First-principles data

β-Ga2O3 (space group C2/m, #12), Zn_Ga-Li_i complex, in its lowest form at each charge by DD-r²SCAN (remark: the supercell may bias an open shell's anisotropy; not checked against measurements) => lowest principal elastic dipole moment at charge +2 and E_F = E_v (positive sign: defect expands the lattice) 7.3 eV, second-largest principal value of the elastic dipole tensor P_ij at q = +2 with the Fermi level at the valence band edge (positive sign for expansion) 13.0 eV, largest elastic dipole eigenvalue at charge +2, Fermi energy at the valence-band maximum (positive if the lattice expands) 22.5 eV
polar Pca2₁ orthorhombic Hf0.5Zr0.5O2, (101) film at +1% biaxial strain, one quasi-random Hf16Zr16O64 cell, uniform polarization reversal through the tetragonal structure by HSE06 on r²SCAN+rVV10 geometries => calculated band gap (at the transition state) 6.0 eV
amorphous 3:2:1 indium-gallium-zinc oxide, Zn atom (neighbours O at 1.92, 2.00, 2.01 and 2.05 Å; nearest metal Ga at 2.99 Å; 2.05 Å from the defect) at an O vacancy with one H 3.4 Å away (charge 0; as H on metal; the missing O was bonded to 1 Ga and 3 Zn; the metals nearest to the vacant site are Zn at 1.7 Å, Ga at 1.8 Å, Zn at 2.0 Å, In at 3.2 Å and Ga at 3.5 Å) by HSE06 on r²SCAN geometries (remark: a learned potential made the glass; this form is never the stable one in HSE06) => N_s↑ − N_s↓ in the atom's PAW sphere -0.002 electrons, p component of the local spin magnetization in the PAW sphere -0.001 electrons, local d spin magnetization in the PAW sphere 0.005 electrons
HfSSe on SnS2 with the S plane at the interface (S-Hf-Se upward), sliding from AbC AbC to AbC BcA stacking, sites lettered from the bottom, anions in capitals, strained to a common lattice by LDA (remark: not checked against measurements) => a 3.619 Å, change in the electrostatic potential discontinuity, top-side minus bottom-side vacuum 19.3 mV, 2D switchable OOP polarization (half the absolute change in dipole moment per area) 0.085 pC/m, sliding barrier out of AbC AbC stacking 28.51 meV per unit cell, sliding energy barrier per unit area, starting from AbC AbC stacking 2.514 meV/Å², barrier to interlayer sliding from the AbC BcA stacking order 4.40 meV per unit cell
P-doped 2H-WSe2 (P63/mmc) with 2.08% of Se sites substituted (6.7×10²⁰ cm⁻³), bulk layered crystal, periodic array of neutral dopants, at the undoped r2SCAN+rVV10 lattice, no spin-orbit coupling by TASK on r²SCAN+rVV10 geometries (remark: the same calculation in HSE06 missed its lab check) => calculated doping-induced change in the separation of the host-like conduction and valence band edges -0.099 eV
wurtzite AlN (space group P6_3mc, #186), Ge_Al-V_N complex, charge -1, spin 1/2, about Cs symmetry, nucleus: Al with 4 N at 1.89 to 1.90 Å, 3.27 Å from the atom with the most spin, mean of 2 alike by DD-PBE0 on HSE06 geometries (remark: this charge is never the stable one) => N↑ − N↓ in the atom's Voronoi cell 0.006 electrons
aqueous ([GeCl(OH)4]⁻ + 2 H⁺)/([GeCl(OH)2]⁻ + 2 H2O) half-cell (n = 2) by PBE0-D3(BJ)/SMD//B3LYP-D4 with no outer waters (remark: the same calculation in ωB97M-V/SMD missed its lab check; the method's mean absolute error on like measurements is 0.38 V) => standard electrode potential vs SHE -0.11 V
NbN (space group Fm-3m, #225), under a constant hydrostatic pressure of 4 GPa, in tension along [111], other stresses relaxed, stress and strain counted from the hydrostatic state by r2SCAN (remark: in r2SCAN the structure is unstable, or nearly so, even before it's strained) => length of the most stretched Nb–N bond at 27.5% tensile strain 2.314 Å, length of the most stretched Nb–N bond at 30% tensile strain 2.332 Å, length of the most stretched Nb–N bond at 32.5% tensile strain 2.351 Å, length of the most stretched Nb–N bond at 35% tensile strain 2.372 Å, length of the most stretched Nb–N bond at 37.5% tensile strain 2.393 Å, length of the most stretched Nb–N bond at 40% tensile strain 2.415 Å
InGaZnO4 (amorphous, low density, 5.53 g/cm³), In atom (bonded to 5 O; 3.28 Å from the defect) at an O vacancy with one H 2.7 Å away (charge -1; as H on metal; the missing O was bonded to 2 In and 1 Zn; the metals nearest to the vacant site are Zn at 1.7 Å, In at 1.7 Å, In at 2.3 Å, Zn at 3.2 Å and In at 3.3 Å) by HSE06 on r²SCAN geometries (remark: such values missed their lab check, which had only other elements; a learned potential made the glass; metals trap two of the electrons, and in HSE06 such forms are almost never as stable as charge +1) => quadrupole coupling constant C_Q of ¹¹⁵In -430 MHz
MgZnSe2 (space group P-4m2, #115), Bi_Se, an ordered alloy by r²SCAN+rVV10 with HSE06 band edges (remark: this method missed its lab check on levels) => zero-phonon energy for hole capture at a centre of charge -1 1.83 eV, d_FC (hole capture, initial charge state -1) 0.44 eV, avg. phonon energy (h⁺ capture at q = -1) 27 meV, lower bound on the Huang–Rhys factor S for hole capture in charge state -1 16.3, classical barrier for nonradiative hole capture in charge state -1 1.09 eV, full width at half maximum of the emission band at 300 K for hole capture at charge -1 0.37 eV
amorphous 2:1:2 indium-gallium-zinc oxide, O atom (bonded to 2 In, 1 Ga and 1 Zn; 2.88 Å from the defect) at an O vacancy holding one H (charge -1; as H on metal; the missing O was bonded to 2 In and 2 Zn; nearest metals In at 2.0 Å, Zn at 2.0 Å, In at 2.1 Å, Zn at 2.3 Å and Ga at 3.4 Å) by HSE06 on r²SCAN geometries (remark: such values missed their lab check; a learned potential made the glass; it may ionize in a larger cell; metals trap two of the electrons, and in HSE06 such forms are almost never as stable as charge +1) => C_Q (e²qQ/h) of ¹⁷O 3.02 MHz
the reaction Ir(cyclo[CCHCHCHCH])(CH2CHCHCH2)* → Ir(CH2CHCHCH2)* + cyclo[CCHCHCHCH]* on Ir(100) by rev-vdW-DF2 (remark: this method puts whole depositions too far uphill; an adsorbate's ring lies on the surface, and has nearly left its metal) => ΔE of reaction with adsorbates at infinite separation 0.39 eV
one Cr adatom at the A step of Ag(111), the step with a square microfacet by transition-state theory on RPBE with r²SCAN+rVV10's prefactor (remark: the same calculation in r2SCAN+rVV10 missed its lab check on barriers; the prefactor is assumed, and may be tenfold off) => single-path rate of adatom descent at the step via atomic exchange at 25 °C 4.6e+08 s⁻¹, single-path rate of adatom descent at the step via atomic exchange at 100 °C 2.3e+09 s⁻¹, single-path rate of adatom descent at the step via atomic exchange at 250 °C 1.5e+10 s⁻¹, single-path rate of adatom descent at the step via atomic exchange at 400 °C 4.2e+10 s⁻¹
unsupported 8-cation-layer HfO2 (112) slab cleaved from the tetragonal P42/nmc phase, indexed on a 3.6 × 3.6 × 5.2 Å cell, with 1 H2O taken up on each face per 36 Å² cell by LDA on r²SCAN+rVV10 geometries (remark: not checked against measurements; it may have no barrier to the lower form; sensitive to the arrangement of H; only metastable) => magnitude of the vacuum potential step across the slab 0.00 eV
clean Si(100)-p(2×2) asymmetric-dimer surface after addition of 10.2 Cl/nm², one impact of a neutral 25 eV Kr atom, incident along the normal, on a line that passes 1.55 Å from Cl 0.7 Å below the top and 1.81 Å from Cl 1.9 Å below the top, slab at 0 K, depths below the host's highest atom, negative above it by r²SCAN molecular dynamics (remark: one trajectory, not a mean) => projectile kinetic energy E_k at time 47.2 fs 15.00 eV, projectile kinetic energy E_k at time 58.9 fs 10.81 eV, projectile kinetic energy E_k at time 126.6 fs 3.69 eV, projectile kinetic energy E_k at time 258.6 fs 1.17 eV, projectile kinetic energy E_k at time 393.6 fs 1.68 eV, projectile kinetic energy E_k at time 516.6 fs 2.07 eV
Ge-doped InGaZnO4 (R3m, 11.1% of Zn sites substituted, 1.4×10²¹ cm⁻³), crystal with Ga and Zn in separate layers, periodic array of neutral dopants, at the undoped r2SCAN lattice, site symmetry m, no spin-orbit coupling by r2SCAN (remark: the same calculation in HSE06 missed its lab check) => calculated doping-induced change in the separation of the host-like conduction and valence band edges -0.026 eV
TiN(100) with O on N sites, 5.6 per nm², starting from the bare surface, recoil ejection of TiO2 from the surface, kick along the outward normal to the group TiO2 as a whole with ligands that it shared with its neighbours, which has 3 Ti-N and 8 O-Ti bonds to the surface and whose Ti lies 0.27 Å below the highest atom, 0.71 nm² cell at 0 K, one trajectory after a recoil of 17.42 eV by r²SCAN molecular dynamics => outward z-displacement of TiO2 at time 79.86 fs 3.51 Å, outward z-displacement of TiO2 at time 99.89 fs 4.00 Å, outward z-displacement of TiO2 at time 122.47 fs 4.51 Å
Ru (space group P6_3/mmc, #194), Si-H pair (Si on Ru's site and interstitial H), 96-site supercell by RPBE on rescaled r²SCAN geometries (remark: not checked against measurements) => binding energy E_b in the most energetically favorable arrangement identified (positive values indicate attraction) 0.037 eV
GaAl7N8 (space group Cm, #8), Au_Ga, an ordered alloy by DD-RSH-CAM (remark: spin-orbit coupling matters here, and is left out; less sure for a partly filled d or f shell) => (0/+) charge transition level above the VBM 1.74 eV, (0/+) charge transition level below the CBM 4.24 eV, (-/0) charge transition level above the VBM 2.56 eV, (-/0) charge transition level below the CBM 3.43 eV, (2-/-) charge transition level above the VBM 3.13 eV, (2-/-) charge transition level below the CBM 2.85 eV
amorphous 2:3:1 indium-gallium-zinc oxide, In atom (bonded to 5 O; 2.74 Å from the defect) at an O vacancy holding two H (charge +2; as one H on metal and a hydroxyl; the missing O was bonded to 2 In and 2 Ga; nearest metals Ga at 1.9 Å, Ga at 2.4 Å, In at 2.5 Å, In at 3.0 Å and In at 3.4 Å) by r2SCAN (remark: not checked against measurements; a learned potential made the glass; without the cell's charged background, about 0.2 eV higher per unit of positive charge; with the core hole its sign may differ) => initial-state contribution to the In 1s binding energy shift from the average over In atoms in the defect-free film 0.20 eV, change in the atom's initial-state In 1s binding energy on introducing the defect 0.52 eV
gas-phase reaction Nb(NH2)Cl4 + NH3 → Nb(NH2)2Cl3 + HCl by CCSD(T)//ωB97X-D3(BJ) (remark: the same calculation in ωB97M-V missed its lab check on transition metals' reaction enthalpies) => heat of reaction ΔH at 298 K 43.0 kJ/mol
rock-salt MgO, N_O, charge +1, 2 unpaired electrons by PBEsol (partly with r²SCAN force constants) + T-matrix (remark: not checked against measurements; the defect's scattering is probably a little low; a charged defect's resonance can depend on the cell's size; leaves out scattering by the defect's spin or reorientation; sensitive to a small gap between the defect's levels) => lowest resonant phonon-scattering frequency, sharp or broad, from the scattering phase shifts 3.4 THz
surface reaction RhH(CO)4_ads → RhH(CO)3_ads + CO_ads on Rh(111) with an O precoverage of 7.9 × 10¹⁴ atoms/cm², 1.01 nm² cell by rev-vdW-DF2 (remark: this method missed its lab check on clean surfaces' barriers; a ligand is bound by another atom than usual; the layer rearranges into a higher form than its reference, and a lower one may exist; an adsorbed state may be short-lived; it may split as it lands; the search may have missed a lower arrangement of the layer; no saddle, and the path may rise further) => activation energy along the proposed path, from the adsorbed reactant 0.23 eV
the gas-phase protolysis Al(CH3CH(CH3)O)(CH3)(NH2) + NH3 → Al(CH3CH(CH3)O)(NH2)2 + CH4 by ωB97M-V//ωB97X-D3(BJ) => heat of reaction ΔH at 298 K -82.4 kJ/mol, ΔG of reaction at 100 °C and 1 bar -78.5 kJ/mol, ΔG of reaction at 200 °C and 1 bar -77.9 kJ/mol, ΔG of reaction at 300 °C and 1 bar -77.3 kJ/mol, ΔG of reaction at 400 °C and 1 bar -76.8 kJ/mol
SiO2 on Si(001) under 1.5% biaxial compression, O atom (bonded to 2 Si at 1.59 Å with an angle of 164°; 5.7 Å from the defect's centre; 5.9 Å into the amorphous SiO2 from the other interface) at interstitial H (charge +1; 4.8 Å into the amorphous SiO2 from the interface) in a stack by r²SCAN ΔSCF on HSE06 geometries (remark: atoms' shifts narrowly missed their lab check; one small model of the interface) => O 1s BE shift vs. the same atom without the defect 0.57 eV
short-circuited TiN(111)/Pca2_1-Hf0.5Zr0.5O2(001)/TiN(111) heterostructure with each electrode terminated by its Ti plane, 8 cation planes thick, ordered alloy, rock-salt TiN strained to fit the film, abrupt single-domain model, polarization counted from cubic fluorite, polarized from bottom to top, with one added O atom between cation planes 4 and 5 from the bottom, one per 79 Å², neutral cell, planes counted from the interface that the polarization points away from by r²SCAN+rVV10 (remark: not checked against measurements; the added atom left the layer that it was put in; the film became distorted at an interface) => DOS at the Fermi level in cation layer 1 0.23 per eV per cation, DOS at the Fermi level in cation layer 2 0.013 per eV per cation, DOS at the Fermi level in cation layer 3 0.0018 per eV per cation, DOS at the Fermi level in cation layer 4 0.00028 per eV per cation, DOS at the Fermi level in cation layer 5 0.0011 per eV per cation, DOS at the Fermi level in cation layer 6 0.013 per eV per cation
Si3H8* → SiH3SiH2* + SiH3* step on a mixed Co/Si-terminated CoSi(100) slab carrying 3.4 co-adsorbed CH2CHCH2 per nm², 1.17 nm² cell by RPBE//rev-vdW-DF2 (remark: the layer rearranges into a higher form than its reference, and a lower one may exist; the barrier may be far too high, as the path may not begin at the reactant's lowest pose; a lower path, on which other bonds change too, may exist) => activation barrier for the back reaction starting from separately adsorbed products 2.48 eV
amorphous HfO2/amorphous In2O3 heterostructure, In atom (bonded to 4 O at 2.04 to 2.12 Å and 1 F at 2.21 Å; bonded to the added F; 0.7 Å into the amorphous HfO2 from the interface) at an O vacancy with added F (charge +1; 2.3 Å into the amorphous HfO2 from the interface) in a stack by HSE06 (remark: one small model of the interface) => IAO partial charge on In in the ground state 1.21 e
hydroxylated m-ZrO2(-111) surface at a bridging OH coverage of 4.5 nm⁻², band of the Hf-O stretch of O bonded to Hf and two Zr (one mode per cell) at the reacting site after the step O-H* + HfCl4 → O-HfCl3* + HCl, 1.3 nm² cell by r²SCAN+rVV10 (remark: not checked against measurements; the product may have lower forms) => IR intensity per cell from the dynamic dipole normal to the surface 110 km/mol
amorphous gallium-zinc oxide (1:5 Ga:Zn), O atom (bonded to 1 Ga and 2 Zn at 1.81 to 1.95 Å), defect-free, quenched sample 6 by HSE06 on r²SCAN geometries (remark: such values missed their lab check; a learned potential made the glass) => C_Q (e²qQ/h) of ¹⁷O 4.78 MHz
cuprite (Cu2O), Mg_Cu-V_O complex, charge -1 by r2SCAN => Bader partial charge q on one copper atom lying 3.6 Å from the defect center 0.25 e, Bader partial charge q on one oxygen atom lying 3.9 Å from the defect center -1.10 e, Bader partial charge q on one copper atom lying 5.1 Å from the defect center 0.20 e
rock-salt AlN co-doped with 16.7 at.% Ca and 16.7 at.% Ge (cation basis), stress-free, one quasi-random Al32Ca8Ge8N48 cell by r²SCAN+rVV10 (remark: this method missed its lab check) => relative energy (wurtzite phase = 0) 427.6 meV per formula unit